Q: What does RPBE//rev-vdW-DF2 give for the reaction N(CH3)2* + NH3* → HN(CH3)2* + NH2* on W(110) (remark: not checked against measurements)?
A: The ΔE of reaction with adsorbates at infinite separation is -0.23 eV.

Task: estimate the PBEsol on HSE06 geometries result for a Cr dopant on a Si site in alpha-quartz SiO2 (space group P3221) (charge +1, spin 1/2, about C2 symmetry, nucleus: O with 1 Cr at 1.68 Å and 1 Si at 1.69 Å, 1.68 Å from the atom with the most spin, mean of 2 alike).
Answer: isotropic hyperfine interaction with the oxygen-17 nucleus -2.20 MHz, ¹⁷O dipolar hyperfine coupling T (A∥ = a_iso + 2T) -9.44 MHz, electric quadrupole interaction constant eQV_zz/h of O-17 -3.62 MHz and N↑ − N↓ in the atom's Voronoi cell 0.022 electrons

Task: estimate the PBE0-D3(BJ)//ωB97X-D3(BJ) result for the Cl⁻ + Br channel in DEA to gaseous BrCl (remark: not checked against measurements).
Answer: thermodynamic threshold (T = 0 K) -1.28 eV

Q: What does scalar-relativistic PBE0 give for an isolated pair of neutral C and O atoms (lowest electronic state found, classical scattering by the repulsive part of the potential, by centre-of-mass energy) (remark: not checked against measurements)?
A: The σMT(E = 100 eV) is 1.10 Å², the σMT(E = 300 eV) is 0.623 Å², the σMT(E = 1000 eV) is 0.230 Å² and the σMT(E = 3000 eV) is 0.0758 Å².